Crystal  Case  Theory  Remark  Result
zinc blende SiGe  point defect F_i, an ordered alloy, charge 0, spin 1/2, about Cs symmetry, nucleus: Si with 4 Ge at 2.36 to 2.40 Å, 2.36 Å from the atom with the most spin, mean of 3 alike  PBEsol on HSE06 geometries  this charge is never the stable one  net spin on the atom (in its Voronoi cell) 0.043 electrons
monoclinic HfO2(-111) hydroxylated to 2.3 bridged and 2.3 terminal OH groups/nm²  surface Hf atom (bonded to 6 O, and to F of the adsorbate; 1.9 Å below the adsorbate-free surface's top heavy atom) beside intact adsorbed hexafluorobutadiene, at a coverage of 0.76/nm²  PBEsol ΔSCF on r2SCAN+rVV10 geometries  its lab check passed, but had no case like this; its calibration, in a metal, may not carry over; a bond of the surface opens; less sure for a transition metal in a compound  core-level Hf 4f7/2 binding energy (from the vacuum level of the adsorbate-free surface, calibrated to one measured line) 21.16 eV
amorphous InGaZnO4 (cooled at 3 K/ps)  O atom (bonded to 1 In, 2 Ga and 1 Zn at 1.93 to 2.46 Å), defect-free, quenched sample 7  HSE06 on r2SCAN geometries  such values missed their lab check; a learned potential made the glass; the sign means little, as η is near 1  quadrupole coupling C_Q of ¹⁷O -2.71 MHz
reaction Mo(PhEt)2* + O* → Mo(cyclo[C(CHCH3)CHCHCHCHCH])(PhEt)* + OH* on Mo(321)  PhEt: ethylbenzene  r2SCAN+rVV10//rev-vdW-DF2  this method puts whole depositions too far uphill; close to its periodic image, so may depend on the cell's size  reaction energy (each species adsorbed separately) -0.09 eV
the reaction 3 Ir(acac)(CO)2(g) + 5/2 Si2H6(g) → Ir3Si5(s) + 3 CH3C(O)CHCCH2(g) + 3/2 CO2(g) + 9/2 CO(g) + 15/2 H2(g) + 3/2 H2O(g)  acac: acetylacetonate  RPBE//rev-vdW-DF2  this method missed its lab check, putting depositions too far uphill  electronic reaction energy 2.29 eV; reaction free energy with each gas at 1 bar (200 °C) -6.42 eV; reaction free energy with each gas at 1 bar (300 °C) -8.05 eV; reaction free energy with each gas at 1 bar (400 °C) -9.67 eV
Si(001)-(2×1):Cl with rebonded SB steps  reaction SiH4(g) + Cl* → SiH3* + HCl(g) (exchange with a surface group; the two bonds swap partners) at a surface Si atom that is rebonded to a step, 4.73 nm² surface cell  r2SCAN+rVV10  not checked against measurements  adsorption energy before reaction (negative if bound) -0.25 eV; reaction energy (from the separated reactants to the separated products) 0.61 eV; reaction energy (from the separated reactants to the adsorbed products, before desorption) 0.55 eV; desorption energy of the gaseous product 0.07 eV
Ge-substituted perovskite BaTiO3 (1 Ge on Ti sites per 8 formula units)  SG R3m, relaxed to stress = 0, apc ≤ bpc ≤ cpc, 1 domain, 0 K, const. strain  r2SCAN+rVV10 with PBEsol's Born charges and ε∞  this method missed its lab check; seems to include a switch that may be irreversible; the cell is polar, so this may be a frozen ferroelectric's response  permittivity between fields of ±1 MV/cm (along c) 242; polarization induced by 1 MV/cm (along c, in the stiffer sense) 4.77 μC/cm²; energy density stored at 1 MV/cm (along c, in the stiffer sense) 2.23 J/cm³; polarization induced by 1 MV/cm (along c, in the softer sense) 37.95 μC/cm²; energy density stored at 1 MV/cm (along c, in the softer sense) 3.59 J/cm³
surface reaction NH3(ads) → NH2(ads) + H(ads) on the Mo/N-terminated (001) plane of β-Mo2N  -  rev-vdW-DF2  this method missed its lab check  energy of the transition state relative to the gas-phase reactant -0.17 eV
Hf0.5Zr0.5O2 (polar orthorhombic Pca2₁) doped with Mg on 3.12% of the cation sublattice and charge-balanced by vacancies on 1.56% of O sites  (111)-oriented film at +2% biaxial strain, single Zr16Hf15MgO63 special quasirandom structure  r2SCAN+rVV10  -  effective coordination number of O 3.4; mean bond length of O 2.144 Å
bare Al(111) slab  C atom (bonded to 3 H and C) of intact adsorbed EtOH, at a coverage of 0.91/nm²  r2SCAN on r2SCAN+rVV10 geometries  -  Bader charge of C (ground state) -0.02 e
amorphous Al2O3 with 7.2 OH per nm²  reaction C4H10O3P* + H2 → BuPO3H2 + H* at a full inhibitor layer of butylphosphonic acid (bound by BuPO3H2 + OH* → PC4H10O3* + H2O; 5.4 per nm²), 1.11 nm² cell, gas at 10 Pa  transition-state theory on HSE06-D3(BJ)//r2SCAN+rVV10  r2SCAN+rVV10 missed its lab check on layers' densities and losses; a higher saddle may lie on the way; one patch of a glass that a learned potential made; the reference surface relaxed to a lower form; the slab has a lower form  Arrhenius activation energy of the reaction from the adsorbed state (250 °C) 1.90 eV; log10 of the rate constant of the reaction from the adsorbed state in s⁻¹ (250 °C) -7.8; log10 of the reverse rate constant in s⁻¹ (250 °C) 11.3; log10 of the reaction probability per collision (250 °C) -20.5
amorphous organosilicate dielectric (SiCOH) with a CH2 bridge fraction of 0.25 (model composition Si32C16O48H32)  reaction Si-C + HCl → Si-Cl + H-C of one molecule with one Si-C bond, one bond selected for low ETS, r = 1.87 Å, θ(Si–C–X) = 108°/108°/120°, nearest neighbors of attacked Si: 2 O and 2 C, of leaving C: 2 H and 2 Si  r2SCAN on r2SCAN+rVV10 geometries  the same calculation in r2SCAN+rVV10 missed its lab check on reaction energies; the glass is a bond-switching model  reaction energy (from the free gas and the empty glass, negative if favourable) 0.24 eV